With r²SCAN+rVV10, we obtain for PuCl6 (R-3) a CBM effective mass of 14.00 m_0. Calculations on Tl2ThSe3 (C2/m) with r²SCAN+rVV10 yield a CBM effective mass of 0.76 m_0. With r²SCAN+rVV10, we obtain for C11H13NO4 (P-1) a CBM effective mass of 4.20 m_0. Calculations on CsKSiOSe2 (P-1) with r²SCAN+rVV10 yield a CBM effective mass of 0.37 m_0. Calculations on Rb₃PO₃S (R3c, rhombohedral) with r2SCAN yield a CBM effective mass of 0.44 m_0. With r2SCAN, we obtain for NaBa4F10 (C2/m) a CBM effective mass of 5.20 m_0. With r²SCAN+rVV10, we obtain for Np₂CeRb₂S₆ (C2/m, monoclinic) a CBM effective mass of 1.80 m_0. Calculations on GaAgNaCl₅ (C2/c, monoclinic) with r²SCAN+rVV10 yield a CBM effective mass of 0.50 m_0. Calculations on C₆H₄Cu₂N₄S₂ (P2₁/c, monoclinic) with r²SCAN+rVV10 yield a CBM effective mass of 5.10 m_0. Calculations on LuScO3 (P63/mmc) with r2SCAN yield a CBM effective mass of 0.89 m_0. Calculations on C₁₂H₁₄Cu₃N₁₆O₆ (P1̄, triclinic) with r²SCAN+rVV10 yield a CBM effective mass of 7.60 m_0. With r²SCAN+rVV10, we obtain for BiTmCl₆ (C2, monoclinic) a CBM effective mass of 5.10 m_0.